Simulation summary

bare CoSi2(111), ending in a Si-Co-Si trilayer, surface Si atom (bonded to 3 Co and 3 Si, and to F of the adsorbate; 0.1 Å below the adsorbate-free surface's top heavy atom) beside intact adsorbed MoF6, coverage 0.91 per nm² | r2SCAN+rVV10 (remark: partly dissociated, with a bond stretched by over 18%; at best metastable, as a reacted form is lower) | shortest Si-Co bond distance 2.29 Å | length of the longest silicon–cobalt bond 2.33 Å | smallest bond length d(Si–Si) 2.49 Å | longest Si–Si bond length 2.55 Å | substrate–adsorbate bond distance d(Si–F) 1.71 Å